DFT results

r²SCAN+rVV10 run on methyl-terminated OSG (SiCOH) with Me/Si ≈ 0.67 (Si₂₇C₁₈O₄₅H₅₄ cell), reaction Si-O + H2O → Si-OH + H-O of one molecule with one Si-O bond, at one 1.61 Å bond picked as typical, with the attacked Si bonded to 4 O, and the leaving O to 2 Si at an angle of 145° to the bond, with the molecule beside it, before it reacts (remark: the glass is a bond-switching model) finished: Bader charge on Si at the site of attack = 3.27 e, Bader effective charge of the departing O atom = -1.64 e, Bader charge of the oxygen from the molecule = -1.27 e, transferred-H Bader charge = 0.63 e
r²SCAN+rVV10 run on hydrogenated amorphous silicon carbon nitride (SiCN:H) with 39 at.% H (model composition Si₃₆N₂₂C₂₈H₅₄), reaction Si-H + NH3 → Si-NH2 + H2 of one molecule with one Si-H bond, at one 1.49 Å bond picked as typical, with the attacked Si bonded to 2 H and 2 C, and the leaving H to 1 Si, at the transition state (remark: the glass is a bond-switching model) finished: Bader charge on Si at the site of attack = 2.78 e, Bader effective charge of the departing H atom = -0.57 e, Bader charge of the nitrogen from the molecule = -1.50 e, transferred-H Bader charge = 0.47 e
r²SCAN+rVV10 run on a-SiC:H (42 at.% H, Si₄₀C₄₄H₆₀), reaction Si-Si + H2O → Si-OH + H-Si of one molecule with one Si-Si bond, at one 2.41 Å bond picked as typical, with the attacked Si bonded to 3 C and 1 Si, and the leaving Si to 3 C and 1 Si at angles of 100°, 104° and 118° to the bond, before the molecule comes (remark: the glass is a bond-switching model) finished: Bader charge on Si at the site of attack = 2.09 e, Bader effective charge of the departing Si atom = 1.99 e